Calculated properties

Q: What does r2SCAN+rVV10 give for the etch step (*CH2)(*O)2SiF + HF(g) → (*O)2SiF2 + *CH3 (HF breaking the Si-C back bond; CH2 in place of one of the site's O neighbours) on α-cristobalite SiO2(101) with 4.9 single silanols per nm² (1.63 nm² cell)?
A: The new Si–F bond length in the product is 1.57 Å and the new C–H bond length in the product is 1.09 Å.

Task: estimate the r2SCAN+rVV10 result for the etch step (*Si)2(*SiH)Si(OH) + HF(g) + HF(g) → (*Si)2(*SiH)SiF + HF(g) + H2O(g) (HF replacing OH, with a second HF as the proton's relay) on Si(100)-(2×1), with one OH and one H on each dimer, and every OH on the same side of the row (1.18 nm² cell).
Answer: new Si–F bond length in the product 1.62 Å